compound & space group & system & functional & remark & result \\
\hline
orthorhombic W$_3$C & Pnma & - & DFT-r2SCAN & - & density of states within about 0.4 eV of the Fermi level 0.395 states/eV per atom \\
trigonal W$_3$TaS$_7$Te & P3m1 & - & TASK & - & density of states within about 0.4 eV of the Fermi level 0.191 states/eV per atom \\
monoclinic Fe$_2$RhOsLa$_4$Si$_8$ & Cm & (001) in-plane biaxial strain of +1.5%, no out-of-plane cell relaxation & DFT-PBEsol & - & density of states within about 0.4 eV of the Fermi level 0.546 states/eV per atom; energy relative to the unstrained cell 7.413 meV/atom; mean in-plane stress, positive in tension 4.379 GPa \\
rhombohedral SnZrSi$_4$CGe$_5$ & R3 & - & DFT-PBEsol & - & density of states within about 0.4 eV of the Fermi level 0.468 states/eV per atom \\
MnMoF6 & P63/mmc & - & TM & - & density of states within about 0.4 eV of the Fermi level 0.643 states/eV per atom; spin polarisation near the Fermi level 3.24 %; largest spin moment on one atom 4.718 μB \\
Mg3CdHf4Ni6 & Pm & on the lattice of Mg3CdHf4Pt6 & MS1 & doubtful: the average over energy may be far from the value at the Fermi level itself, and can even change the other way & density of states within about 0.4 eV of the Fermi level 0.732 states/eV per atom \\
tetragonal Zn$_2$NiCo$_{11}$Ru$_2$ & I4/mmm & biaxial ε$_∥$ = +2%, (001) plane & SOGGA11 & - & density of states within about 0.4 eV of the Fermi level 1.664 states/eV per atom; spin polarisation near the Fermi level -23.17 %; largest spin moment on one atom 1.426 μB \\
tetragonal Au$_4$MgAs$_2$ & P4$_2$/mnm & - & DFT-r2SCAN & doubtful: it relaxed to a cell whose proportions differ from the given one's by over 8% & density of states within about 0.4 eV of the Fermi level 0.167 states/eV per atom \\
cubic Mn$_2$WNb & Pm-3m & - & EV93 & - & density of states within about 0.4 eV of the Fermi level 1.101 states/eV per atom \\
La9Co2NiBi3 & P-3m1 & - & DFT-PBEsol & doubtful: the cells may differ in a second way, such as a distortion that only some of them made, so their differences needn't come from the stated change & density of states within about 0.4 eV of the Fermi level 0.970 states/eV per atom \\
monoclinic ScY$_5$Sb$_6$ & C2/m & (001) in-plane biaxial strain of +1.5%, no out-of-plane cell relaxation & DFT-r2SCAN & - & density of states within about 0.4 eV of the Fermi level 0.126 states/eV per atom; energy relative to the unstrained cell 5.703 meV/atom; mean in-plane stress, positive in tension 2.071 GPa \\
trigonal Rh$_8$HfIn$_3$ & P3m1 & in the Cd$_3$HfRh$_8$ lattice & DFT-PBEsol & - & density of states within about 0.4 eV of the Fermi level 0.876 states/eV per atom \\
rhombohedral Al$_2$Ga$_4$N$_3$AsP$_2$ & R3 & biaxial ε$_∥$ = +0.8%, (0001) plane & DFT-PBEsol & - & density of states within about 0.4 eV of the Fermi level 0.087 states/eV per atom; energy relative to the unstrained cell 1.388 meV/atom; mean in-plane stress, positive in tension 1.809 GPa \\
rhombohedral CuInO & R-3m & - & N12 & doubtful: the average over energy may be far from the value at the Fermi level itself, and can even change the other way & density of states within about 0.4 eV of the Fermi level 0.208 states/eV per atom \\
Pd3Mg7 & Im-3m & on the lattice of Pd3In7 & DFT-PBEsol & doubtful & density of states within about 0.4 eV of the Fermi level 0.391 states/eV per atom \\
monoclinic Pd$_4$Zr$_2$HfAs$_4$ & Pm & +2.25% axial strain in the [001] direction & TPSS & doubtful: the average over energy may be far from the value at the Fermi level itself, and can even change the other way & density of states within about 0.4 eV of the Fermi level 0.242 states/eV per atom \\
orthorhombic GaAuCa & Pnma & - & MS-PBEl & - & density of states within about 0.4 eV of the Fermi level 0.461 states/eV per atom \\
tetragonal Au$_2$Pd$_{10}$SeS & I4/mmm & +2% axial strain in the [001] direction & DFT-HSE06 & - & density of states within about 0.4 eV of the Fermi level 0.402 states/eV per atom \\
triclinic As$_9$Se$_4$S$_2$ & P-1 & - & DFT-r2SCAN & - & density of states within about 0.4 eV of the Fermi level 0.304 states/eV per atom \\
orthorhombic MnCuSrGe$_2$ & F222 & I-4m2-type ordering & HSEsol & - & density of states within about 0.4 eV of the Fermi level 0.199 states/eV per atom; spin polarisation near the Fermi level 41.20 %; largest spin moment on one atom 4.000 μB \\
orthorhombic Cd$_5$Ru$_6$P & Immm & in the Ru$_6$In$_5$P lattice & DFT-HSE06 & - & density of states within about 0.4 eV of the Fermi level 0.633 states/eV per atom \\
trigonal Pt$_2$Zr$_2$Se$_5$Te$_3$ & P3m1 & - & HSE06+D3(BJ) & - & density of states within about 0.4 eV of the Fermi level 0.199 states/eV per atom \\
C10H10CuN2S8 & P-1 & - & r²SCAN+D3(BJ) & - & density of states within about 0.4 eV of the Fermi level 0.153 states/eV per atom \\
trigonal V$_2$Mo$_2$STe$_7$ & P3m1 & +1% strain along [0001], no Poisson relaxation & TASK & - & density of states within about 0.4 eV of the Fermi level 0.311 states/eV per atom; spin polarisation near the Fermi level 25.54 %; largest spin moment on one atom 1.647 μB \\
trigonal Fe$_2$RuSr$_3$O$_9$ & P-3m1 & (11-20) in-plane biaxial strain of +1%, no out-of-plane cell relaxation & DFT-PBEsol & - & density of states within about 0.4 eV of the Fermi level 0.391 states/eV per atom; spin polarisation near the Fermi level 24.55 %; largest spin moment on one atom 2.827 μB; energy relative to the unstrained cell 2.497 meV/atom; mean in-plane stress, positive in tension 3.758 GPa \\
Ru6CuRhAl16 & C2/m & +2% biaxial strain in the (001) plane & BEEF-vdW & - & density of states within about 0.4 eV of the Fermi level 0.275 states/eV per atom \\
orthorhombic SnAlFe$_{14}$ & Cmmm & - & DFT-PBEsol & - & density of states within about 0.4 eV of the Fermi level 0.951 states/eV per atom; spin polarisation near the Fermi level -0.53 %; shear modulus (Hill average) 83.94 GPa; Young's modulus (Hill average) 217.0 GPa; largest spin moment on one atom 2.396 μB; Poisson's ratio (Hill average) 0.293 \\
rhombohedral Al$_2$Cr$_5$CN$_2$ & R-3m & spins antiparallel between neighbouring (11-20) planes & DFT (LDA) & - & density of states within about 0.4 eV of the Fermi level 0.927 states/eV per atom; largest spin moment on one atom 1.839 μB \\
FePdSe4 & P21/c & - & DFT-PBEsol & - & density of states within about 0.4 eV of the Fermi level 0.637 states/eV per atom; shear modulus (Hill average) 58.17 GPa; Young's modulus (Hill average) 150.6 GPa; Poisson's ratio (Hill average) 0.295; longitudinal speed of sound in a polycrystal 5.099 km/s; transverse speed of sound in a polycrystal 2.752 km/s \\
orthorhombic RuCoCaGe$_2$ & F222 & F222-type ordering & DFT-r2SCAN & - & density of states within about 0.4 eV of the Fermi level 0.491 states/eV per atom; energy relative to the I-4m2 order -6.795 meV/atom \\
Cu2As2O7 & C2/m & - & DFT-PBEsol & - & density of states within about 0.4 eV of the Fermi level 0.239 states/eV per atom; spin polarisation near the Fermi level 1.37 %; largest spin moment on one atom 0.555 μB \\
Zr2VTe4 & P-1 & - & DFT-HSE06 & - & density of states within about 0.4 eV of the Fermi level 0.323 states/eV per atom; largest spin moment on one atom 2.444 μB \\